Simulation summary

DFT-PBEsol gives randomly placed Ar atoms on Co sites in CoSi₂ (cobalt disilicide) [Fm3̄m, no. 225] (17% of Co sites, equivalent to 5.8 per 100 total lattice sites) (remark: the lattice partly rebuilt itself on relaxing; a cell changed shape, which a film might not allow) a typical spacing from one argon atom to the closest other argon atom of 3.11 Å, a typical interatomic distance from argon to the closest cobalt atom of 3.32 Å, a typical interatomic distance from argon to the closest silicon atom of 2.71 Å, a typical spacing from one cobalt atom to the closest other cobalt atom of 3.66 Å, a typical interatomic distance from cobalt to the closest silicon atom of 2.23 Å and a typical spacing from one silicon atom to the closest other silicon atom of 2.46 Å.